Computed values

## (100)-oriented intermetallic Ta8Rh surface (I4/mmm), 9.7 Å thick film
EV93 results
electron work function: 3.4 eV

## Sc3SiN, (100) film, ca. 9 Å thick, in the ordered crystal's own setting, outermost Sc sites occupied by In
MS0 results
electron work function: 3.9 eV

## (100)-oriented Y5SbBi4 surface (Immm), 8.8 Å thick film
SG4 results
electron work function: 3.7 eV

## Ce2S3 (Pnma), (010) surface, 7.9 Å film
PBEsol results
electron work function: 3.6 eV
lab value: Ce2S3 (phase not stated): work function = 3.95 eV (1700 K, thermionic emission)

## (111)-oriented intermetallic AuAg3In8 surface (Pm-3m), 3.8 Å thick film
PBEsol results
electron work function: 4.2 eV

## (11-20)-oriented intermetallic FeCo6Pd surface (P3m1), 5.0 Å thick film
PBEsol results
electron work function: 4.5 eV

## (100)-oriented intermetallic IrCo7Ni2 surface (C2/m), 18.7 Å thick film
HSE06 results
electron work function: 4.5 eV

## LaZnGa3 (P21/m), (001) surface, 17.1 Å film
HISS results
electron work function: 4.6 eV